Simulation summary

[LDA] Co2MnSn [Fm-3m, #225]: spin magnetic moment μ_S on the cobalt atom = 1.00 Bohr magnetons, spin magnetic moment μ_S on the manganese atom = 2.98 Bohr magnetons; vs lab value: ordered moment 0.75 μB (L2_1, for Co), ordered moment 3.6 μB (L2_1, for Mn)